Simulation summary

formula  system  functional  remark  result
amorphous SiO₂ film surface with an areal OH density of 4.1/nm²  reaction O-H* + CoCp(CO)2 → O-Co(CO)2* + CpH (CoCp(CO)2 = dicarbonyl(cyclopentadienyl)cobalt) at a full inhibitor layer of (dimethylamino)trimethylsilane (bound by SiMe3(NMe2) + H* → SiC3H9* + C2H7N; 2.8 per nm²), less one molecule per cell,, 1.45 nm² supercell, gas pressure 10 Pa  transition-state theory on HSE06-D3(BJ)//r2SCAN+rVV10  not checked against measurements; one patch of a glass that a learned potential made; the slab has a lower form; with estimated vibrations  log10 of net reaction events per site per second at 150 °C, disregarding competing reactions -22.0; log10 of net reaction events per site per second at 250 °C, disregarding competing reactions -17.9; log10 of net reaction events per site per second at 350 °C, disregarding competing reactions -15.0
OH/H-terminated Si(100)-(2×1) (one of each per dimer, all OH on the same side of the dimer row)  reaction O-H* + Hf(MeCp)2Me(OMe) → O-Hf(MeCp)2Me* + MeOH (Hf(MeCp)2Me(OMe) = methoxo(methyl)bis(methylcyclopentadienyl)hafnium), supercell area of 1.18 nm²  optB88-vdW//r2SCAN+rVV10  not checked against measurements  energy of the adsorbed products relative to the separated reactants -1.42 eV; E(separated products) − E(separated reactants) -0.64 eV; desorption energy of the gaseous by-product 0.78 eV